Simulation summary

The (10-10) surface of TaN [P-62m] (16.6 Å film) was studied in revPBE, where its work function Φ equals 4.28 eV. In experiments on TaN (phase not stated), the work function is 4.3 eV (film, approximate, gate metal).

the Bi2O2Se (100) surface [I4/mmm] (7.7 Å film) was studied in SevenNet-l3i5+D3(BJ) (machine-learned potential), where its γ_surf equals 0.80 J/m2.

Within r²SCAN, the neutral cadmium vacancy (V_Cd) (next to 3 S and 1 Se) in Cd2SSe [P3m1] (36-atom cell, from the pure elements) (remark: doubtful: it includes the strain energy of another functional's geometry) is found to have a formation energy of 4.06 eV.

the hcp Ni (10-10) surface (17.2 Å film) was studied in GGA-PBE, where its work function Φ equals 4.91 eV. When Ni (Fm-3m) is measured, the work function is 5 eV (approximate value, photoelectric).

Na3InCo2O6 [C2/m] was studied in LDA, where its mean atomic volume equals 9.9 Å³ per atom.

Cs4HfZrI8Br4 [C2/m] was studied in GGA-PBE (remark: doubtful: it includes the strain energy of another functional's geometry), where its ΔEf equals -1.82 eV/atom.

The neutral oxygen vacancy (V_O) (next to 1 W) in WMoO6 [P4mm] (32-atom cell) was studied in optB88-vdW (remark: doubtful), where its net magnetic moment of the simulation cell (spin only) equals 0.430 μB and its largest on-site spin moment equals 0.051 μB.

the half-Heusler TiCoSb (110) surface [F-43m] (12.5 Å film) was studied in WC (remark: doubtful: it includes the strain energy of another functional's geometry), where its γ_surf equals 1.98 J/m2.

the VCoSi (100) surface [Pnma] (8.9 Å film) was studied in GGA-PBEsol, where its γ_surf equals 3.46 J/m2.

Within GGA-PBE, the neutral arsenic vacancy (V_As) in In4Sb3As [P-43m] (32-atom cell, from the pure elements) is found to have a formation energy of 2.24 eV.

The (001) surface of marcasite LiO2 [Pnnm] (3.9 Å film) was studied in PET-OMat-S (machine-learned potential), where its γ_surf equals 0.31 J/m2.

Within GGA-PBEsol, neutral hafnium on the zirconium site (Hf_Zr) in Zr2HfTiO8 [Immm] (36-atom cell) is found to have an average outward relaxation of the first-neighbor shell around the defect of -0.016 angstrom and a maximum displacement of a host atom from its unrelaxed position of 0.021 angstrom.